DFT results

## TaSn2Se4Te2 (P3m1, trigonal)
TM results
theoretical band gap Eg: 0.0 eV

## intermetallic CrRu3 (Pmmn, orthorhombic)
PBEsol+SOC results
theoretical band gap Eg: 0.0 eV